Q: What does ωB97M-V//ωB97X-D3(BJ) give for loss of a neutral Pb atom from gaseous PbO⁺ to give O⁺ (remark: not checked against measurements; unsure, as CCSD(T) disagrees; an atom's spin-orbit lowering may be too small)?
A: The dissociation energy at 0 K is 8.69 eV.

Q: What does HSE06 give for Cr on Ga's site in β-Ga2O3 (C2/m) (on the Ga site with 6 O neighbours at a mean 2.00 Å, net spin 2 μB at charge +1 and 3 μB at charge 0) (remark: such values missed their lab check)?
A: The FWHM at 0 K of the luminescence from electron capture by a centre of charge +1 is 0.60 eV.

Q: What does r2SCAN+rVV10//rev-vdW-DF2 give for the reaction Al(Me-amd)* → Al* + Me-amd* on Al/Ir-terminated IrAl(110) (Me-amd: N,N'-dimethylacetamidinate) (remark: this method puts whole depositions too far uphill)?
A: The ΔE_rxn (species adsorbed separately) is 0.94 eV.

Task: estimate the ωB97M-V//ωB97X-D3(BJ) result for gaseous WH2F2 (name: difluorodihydridotungsten) (remark: not checked against measurements; a ground state's spin is unsure).
Answer: vertical ionisation energy (VIE) 8.85 eV, adiabatic ionisation energy 8.32 eV, E(neutral) − E(anion) with both at the neutral equilibrium geometry 0.75 eV, electron affinity (adiabatic) 0.92 eV and VDE of the anion 1.95 eV